Calculated properties

Compound  Symmetry  Theory  Result  experiment
CsCl-type TlI  Pm-3m  r²SCAN+rVV10  electron effective mass 0.35 m₀  -
monoclinic Sr₂(SeO₃)(TeO₃)  P2₁/m  r2SCAN meta-GGA  magnetization M 0.00 μB per atom  -
trigonal SrZr₂N₃  P3̄m1  r²SCAN+rVV10, from the optical spectrum  free-carrier plasma frequency ωp 4.40 eV  -
monoclinic GaSbCl₆  P2₁/c  HSE06 hybrid DFT  calculated band gap Eg 4.51 eV  -
orthorhombic InCrO₃  Pnma  r²SCAN+U  volume 10.5 Å^3/atom  -
tetragonal TlF  P4̄2₁m  r²SCAN+rVV10  ΔEf -1.89 eV atom⁻¹  TlF (Pbcm): formation enthalpy = -325 kJ/mol (298 K)
trigonal LaYBr₂  P3̄m1  r²SCAN+rVV10  magnetization M 0.00 μB per atom  -
pyrochlore Sc₂Si₂O₇  Fd3̄m  r2SCAN meta-GGA  ΔEf -3.37 eV atom⁻¹  -